When electrons in ThTi2O6 (C2/c) is calculated with HSE06 + SOC, the maximum power factor divided by relaxation time at 300 K is 15 ×10¹⁰ W/(m K² s), the maximum power factor divided by relaxation time at 600 K is 17 ×10¹⁰ W/(m K² s) and the maximum power factor divided by relaxation time at 900 K is 17 ×10¹⁰ W/(m K² s).